Simulation summary

Compound; Space group; Case; Theory; Remark; Result
C2Re; P6_3/mmc; -; GGA-PBE; -; density of states N(E) averaged over approximately EF ± 0.2 eV 0.394 states/eV per atom
Tl; P6_3/mmc; at 0.5 GPa; LDA (VWN); -; "density of states N(E) averaged over approximately EF ± 0.2 eV 0.424 states/eV per atom; mean Fermi velocity ⟨vF⟩ 11.06 10⁵ m/s"
L12 Ni3Ge; Pm-3m; -; GGA-PBEsol; doubtful: the average over energy may be far from the value at the Fermi level itself, and can even change the other way; density of states N(E) averaged over approximately EF ± 0.2 eV 0.591 states/eV per atom
ordered Hf0.5Ti0.5Si; P4/mmm; -; DFT-LDA; -; "density of states N(E) averaged over approximately EF ± 0.2 eV 0.274 states/eV per atom; mean Fermi velocity ⟨vF⟩ 3.329 10⁵ m/s"